crystal	space group	case	theory	result
GdAg3Se3	R-3	-	DFT (r2SCAN)	enthalpy of formation -0.85 eV per atom
Hf₂AlN MAX phase	-	-	r²SCAN, for its lowest face	specific surface energy 1.74 J/m2; workfunction ϕ 3.75 eV
Nb-Co-Ga compound NbCo₄₇Ga₁₆	Fmm2	-	DFT (r2SCAN)	volume 11.6 Å³/atom
ScHf2N3	P-3m1	interstitial F	revTPSS	binding energy of a single interstitial F atom 0.24 eV; ΔV_rel(F_i) 11.6 Å3; ΔM_tot of the cell on adding one F atom 0.00 Bohr magnetons